Simulation summary

Calculations on a Zn atom (bonded to 5 O; 3.58 Å from the defect) at interstitial H (charge -1; as a hydroxyl; nearest metals Zn at 2.4 Å, Ga at 2.5 Å, Ga at 2.5 Å, Ga at 2.6 Å and Zn at 3.3 Å) in amorphous In-Ga-Zn oxide (In:Ga:Zn = 2:1:3) with HSE06 on r2SCAN geometries (remark: such values missed their lab check; a learned potential made the glass; metals trap two of the electrons, and in HSE06 such forms are almost never as stable as charge +1; includes a lasting rearrangement of the glass) yield a C_Q (e²qQ/h) of ⁶⁷Zn of 16.5 MHz. With LAK on r2SCAN geometries, we obtain for a Zn atom (bonded to 5 O at 1.94 to 2.38 Å) in a-GaZnO (Ga:Zn = 1:1) (melt-quench model no. 8, without defects) (remark: such values missed their lab check; a learned potential made the glass) a C_Q (e²qQ/h) of ⁶⁷Zn of 12.3 MHz. Calculations on a Zn atom (bonded to 4 O; 3.44 Å from the defect) at an O vacancy (charge +2; the missing O was bonded to 1 Ga and 3 Zn; nearest metals Zn at 2.3 Å, Zn at 2.4 Å, Zn at 2.5 Å, Ga at 3.1 Å and Zn at 3.4 Å) in a-GaZnO (Ga:Zn = 1:5) with DFT-r2SCAN (remark: such values missed their lab check; a learned potential made the glass; includes a lasting rearrangement of the glass) yield a C_Q (e²qQ/h) of ⁶⁷Zn of -22.0 MHz and an asymmetry parameter of the nuclear quadrupole interaction of 0.86. Calculations on a Zn atom (bonded to 4 O; 3.45 Å from the defect) at an O vacancy holding two H (charge 0; as two H on metals; the missing O was bonded to 3 In and 1 Zn; nearest metals Zn at 2.3 Å, In at 2.3 Å, In at 2.4 Å, In at 2.5 Å and In at 3.0 Å) in a-In–Ga–Zn–O with cation ratio In:Ga:Zn = 1:3:6 with HSE06 on r2SCAN geometries (remark: such values missed their lab check; a learned potential made the glass; the sign means little, as η is near 1) yield a C_Q (e²qQ/h) of ⁶⁷Zn of -19.9 MHz. With LAK on r2SCAN geometries, we obtain for a Zn atom (bonded to 5 O; 3.85 Å from the defect) at an O vacancy holding two H (charge 0; as two H on metals; the missing O was bonded to 4 In; nearest metals In at 1.9 Å, In at 2.1 Å, In at 2.4 Å, In at 2.6 Å and In at 3.4 Å) in a-InZnO (In:Zn = 2:1) (remark: such values missed their lab check; a learned potential made the glass; the sign means little, as η is near 1) a C_Q (e²qQ/h) of ⁶⁷Zn of 18.4 MHz. With LAK on r2SCAN geometries, we obtain for a Zn atom (bonded to 4 O; 3.55 Å from the defect) (the higher in coupling of 2 such) at interstitial H (charge -1; as H on metal; nearest metals Zn at 1.6 Å, In at 1.9 Å, Zn at 2.7 Å, Zn at 3.0 Å and Zn at 3.1 Å) in amorphous In-Zn oxide (In:Zn = 1:3) (remark: such values missed their lab check; a learned potential made the glass; usually not the lowest form at this charge) a C_Q (e²qQ/h) of ⁶⁷Zn of 27.6 MHz. With HSE06 on r2SCAN geometries, we obtain for a Zn atom (bonded to 4 O; 2.85 Å from the defect) at an O vacancy with one H 2.3 Å away (charge -1; as H on metal; the missing O was bonded to 1 In and 3 Zn; the metals nearest to the vacant site are In at 1.9 Å, Zn at 2.0 Å, Zn at 2.2 Å, Zn at 2.2 Å and In at 3.0 Å) in a-InZnO (In:Zn = 1:1) (remark: such values missed their lab check; a learned potential made the glass; it may ionize in a larger cell; metals trap two of the electrons, and in HSE06 such forms are almost never as stable as charge +1) a C_Q (e²qQ/h) of ⁶⁷Zn of 18.4 MHz. With LAK on r2SCAN geometries, we obtain for a Zn atom (bonded to 3 O; to 4 O without the defect; 2.22 Å from the defect) at an O vacancy (charge +2; the missing O was bonded to 4 Zn; nearest metals Zn at 1.9 Å, Zn at 2.2 Å, Zn at 2.5 Å, Zn at 2.5 Å and Zn at 3.3 Å) in a-InZnO (In:Zn = 1:5) (remark: such values missed their lab check; a learned potential made the glass) a C_Q (e²qQ/h) of ⁶⁷Zn of 55.8 MHz. With DFT-r2SCAN, we obtain for a Zn atom (bonded to 4 O; 3.13 Å from the defect) at an O vacancy holding two H (charge +2; as one H on metal and a hydroxyl; the missing O was bonded to 1 Ga and 3 Zn; nearest metals Zn at 1.7 Å, Zn at 2.0 Å, Zn at 2.9 Å, Ga at 3.0 Å and Zn at 3.1 Å) in a-GaZnO (Ga:Zn = 1:2) (remark: such values missed their lab check; a learned potential made the glass; includes a lasting rearrangement of the glass) a C_Q (e²qQ/h) of ⁶⁷Zn of -35.7 MHz and an asymmetry parameter of the nuclear quadrupole interaction of 0.83. Calculations on a Zn atom (bonded to 4 O; 2.83 Å from the defect) at interstitial H (charge -1; as a hydroxyl; nearest metals Zn at 2.5 Å, Zn at 2.7 Å, In at 2.8 Å, Zn at 2.8 Å and In at 3.1 Å) in a-InZnO (In:Zn = 1:2) with LAK on r2SCAN geometries (remark: such values missed their lab check; a learned potential made the glass; it may ionize in a larger cell; metals trap two of the electrons, and in HSE06 such forms are almost never as stable as charge +1; includes a lasting rearrangement of the glass) yield a C_Q (e²qQ/h) of ⁶⁷Zn of -25.2 MHz. Calculations on a Zn atom (neighbours O at 1.96, 1.96, 1.96 and 2.03 Å; nearest metal In at 3.07 Å; 2.4 Å from the defect) at interstitial H (charge +1; as a hydroxyl; nearest metals Zn at 2.4 Å, In at 2.6 Å, In at 2.7 Å, In at 2.8 Å and Zn at 2.8 Å) in a-InZnO (In:Zn = 5:1) with LAK on r2SCAN geometries (remark: such values missed their lab check; a learned potential made the glass) yield a C_Q (e²qQ/h) of ⁶⁷Zn of 17.5 MHz and an asymmetry parameter of the nuclear quadrupole interaction of 0.21. Calculations on a Zn atom (neighbours O at 1.91, 1.99 and 2.03 Å; H at 1.70 Å; nearest metal Zn at 2.87 Å; 1.7 Å from the defect) at an O vacancy holding one H (charge -1; as H on metal; the missing O was bonded to 1 In, 1 Ga and 2 Zn; nearest metals Ga at 1.7 Å, Zn at 1.9 Å, In at 2.1 Å, Zn at 2.2 Å and Zn at 3.4 Å) in InGaZnO4 quenched into the amorphous state at 270 K ps⁻¹ with LAK on r2SCAN geometries (remark: such values missed their lab check; a learned potential made the glass; metals trap two of the electrons, and in HSE06 such forms are almost never as stable as charge +1) yield a C_Q (e²qQ/h) of ⁶⁷Zn of 20.9 MHz and an asymmetry parameter of the nuclear quadrupole interaction of 0.51. Calculations on a Zn atom (bonded to 5 O; 3.18 Å from the defect) at interstitial H (charge -1; as H on metal; nearest metals In at 1.8 Å, In at 1.9 Å, Zn at 2.8 Å, Ga at 2.9 Å and Zn at 3.2 Å) in a-In–Ga–Zn–O with cation ratio In:Ga:Zn = 5:1:3 with DFT-r2SCAN (remark: such values missed their lab check; a learned potential made the glass; usually not the lowest form at this charge) yield a C_Q (e²qQ/h) of ⁶⁷Zn of -16.0 MHz and an asymmetry parameter of the nuclear quadrupole interaction of 0.75. Calculations on a Zn atom (with a share of the trapped electrons; neighbours O at 1.96, 2.07 and 2.07 Å; nearest metal Zn at 2.75 Å; 1.81 Å from the defect) at an O vacancy with one H 3.3 Å away (charge -1; as H on metal; the missing O was bonded to 2 In and 2 Zn; the metals nearest to the vacant site are In at 1.6 Å, Zn at 1.8 Å, Zn at 2.0 Å, Zn at 2.3 Å and Zn at 3.6 Å) in a-In–Ga–Zn–O with cation ratio In:Ga:Zn = 5:1:6 with HSE06 on r2SCAN geometries (remark: such values missed their lab check; a learned potential made the glass; it may ionize in a larger cell; metals trap two of the electrons, and in HSE06 such forms are almost never as stable as charge +1) yield a C_Q (e²qQ/h) of ⁶⁷Zn of -16.2 MHz and an asymmetry parameter of the nuclear quadrupole interaction of 0.56. With DFT-r2SCAN, we obtain for a Zn atom (bonded to 4 O; to 3 O without the defect; 3.65 Å from the defect) at an O vacancy (charge +2; the missing O was bonded to 3 In and 1 Zn; nearest metals In at 2.5 Å, In at 2.6 Å, Zn at 2.7 Å, In at 2.9 Å and In at 3.4 Å) in a-In–Ga–Zn–O with cation ratio In:Ga:Zn = 3:1:1 (remark: such values missed their lab check; a learned potential made the glass) a C_Q (e²qQ/h) of ⁶⁷Zn of -24.8 MHz and an asymmetry parameter of the nuclear quadrupole interaction of 0.84.